DFT results

| Crystal | Space group | System | Method | Remark | Result | experiment |
|---|---|---|---|---|---|---|
| V-Ni compound VNi | P2$_{1}$/m | +1.6% strain along [010], no Poisson relaxation | MEAM (force field) | - | energy relative to the unstrained cell 3.328 meV/atom; uniaxial stress, positive in tension 5.260 GPa | - |
| HfTaNbC$_{2}$ (hafnium tantalum niobium carbide) | Imm2 | - | r²SCAN+SOC | doubtful: it includes the strain energy of another functional's geometry | formation energy -0.80 eV/atom | - |
| Pt-Mg-Al compound Pt$_{6}$MgAl | Fm-3m | - | HISS | - | density of states within about 0.4 eV of the Fermi level 0.483 states/eV per atom; shear modulus (Hill average) 101.1 GPa; Young's modulus (Hill average) 265.5 GPa; highest zone-centre vibration of the computed cell 290.9 cm⁻¹; energy of mixing from Pt3Al and Pt3Mg in the I4/mcm structure -10.12 meV/atom; Poisson's ratio (Hill average) 0.314 | - |
| TiWNbC$_{3}$ (titanium tungsten niobium carbide) | P3m1 | - | PBEsol | - | density of states within about 0.2 eV of the Fermi level 0.367 states/eV per atom; shear modulus (Hill average) 214.1 GPa; Young's modulus (Hill average) 526.4 GPa; elastic constant C11 600.9 GPa; elastic constant C12 162.0 GPa; elastic constant C13 209.5 GPa | - |
| SrCuLaSe$_{3}$ (strontium copper lanthanum selenide) | P2$_{1}$/m | - | PET-OMAD-S+D3(BJ) (machine-learned potential) | - | volume 25.4 Å³/atom | - |
| Al$_{4}$HgSSb$_{4}$ | R3m | - | PET-OMat-S (machine-learned potential) | - | elastic constant C44 22.11 GPa; Poisson's ratio (Hill average) 0.278; longitudinal speed of sound in a polycrystal 4.162 km/s; transverse speed of sound in a polycrystal 2.309 km/s; elastic Debye temperature 247.5 K | - |
| ReMoS3Te | P3m1 | at 6 GPa | r²SCAN+D3(BJ)-ATM | - | density of states within about 0.2 eV of the Fermi level 0.351 states/eV per atom | - |
| MgCu$_{2}$Se$_{2}$ (magnesium copper selenide) | P-3m1 | - | HISS+SOC | without LO-TO splitting | highest zone-center phonon frequency 244 cm-1 | - |
| Al$_{2}$As$_{4}$BGa | Amm2 | - | PET-OMAD-S (machine-learned potential) | - | formation energy -0.15 eV/atom | - |
| HfK$_{2}$O$_{6}$Te | Fm-3m | [001] axis strained uniaxially by -2.4% | PBEsol | - | lowest optical phonon at the zone centre (negative if imaginary) 105.5 cm⁻¹; mean electronic relative permittivity 4.201; long-wavelength refractive index (mean over directions) 2.050; birefringence (extraordinary less ordinary index) -0.011 | - |
| Hf4CuN2S | P-6m2 | - | r2SCAN | - | density 11.94 g/cm³; mean distance to the nearest neighbour 2.362 Å; lattice constant a 3.261 Å; lattice constant c 12.65 Å; mean distance from the Cu site to its 6 nearest neighbours 2.766 Å | - |
| LaPt3Cu2 | P6/mmm | - | MACE-MPA-0 (machine-learned potential) | - | bulk modulus 149 GPa | - |
| Ba$_{2}$PbV$_{6}$O$_{18}$ (barium lead vanadium oxide) | C222 | - | PBEsol | - | formation energy -2.49 eV/atom | - |
| LaPdTe (lanthanum palladium telluride) | P-6m2 | - | HSE06 | - | elastic constant C13 49.75 GPa; elastic constant C33 98.19 GPa; elastic constant C44 46.13 GPa; Poisson's ratio (Hill average) 0.291; longitudinal speed of sound in a polycrystal 4.103 km/s; transverse speed of sound in a polycrystal 2.227 km/s | - |
| Pt2S3Te | P3m1 | -1.5% biaxial strain in the (0001) plane | LDA | - | theoretical band gap 0.00 eV | - |
| RbLi2Bi | Fm-3m | - | PBEsol | - | mean electron effective mass 0.06 m_e | - |
| Ba$_{2}$BrInO$_{3}$ | P4/nmm | +2% isotropic strain within the (001) plane | HSE06 | - | theoretical band gap 3.17 eV | - |
| Hf2ZrInC | P4/mmm | on the lattice of Hf2TiInC | r2SCAN | without LO-TO splitting | highest zone-center phonon frequency 788 cm-1 | - |
| CdSnN$_{2}$ (cadmium tin nitride) | I-42d | - | PET-OMat-S (machine-learned potential) | - | formation energy 0.18 eV/atom | - |
| W$_{3}$VC$_{4}$ (tungsten vanadium carbide) | Pmm2 | - | PET-OMat-S (machine-learned potential) | without LO-TO splitting | highest zone-center phonon frequency 776 cm-1 | - |
| AlGa$_{3}$N$_{2}$P$_{2}$ | Cmm2 | - | PBEsol | - | elastic Debye temperature 511.9 K | - |
| ScBiS$_{3}$ (scandium bismuth sulfide) | R3c | [1-100] axis strained uniaxially by -0.8% | r²SCANh | - | volume 23.9 Å³/atom | - |
| Zn-Tl compound ZnTl$_{2}$ | I4/mcm | - | vdW-DF-cx | - | bulk modulus 42 GPa | - |
| Ag$_{2}$GeS$_{4}$Zn | Pc | - | r2SCAN | - | formation energy -0.50 eV/atom | Ag2GeS4Zn (phase not stated): formation enthalpy -448.9 kJ/mol, or -0.5816 eV/atom (298.15 K, from equilibrium with GeS, Ge and ZnS, extrapolated from about 500 K, EMF of galvanic cells) |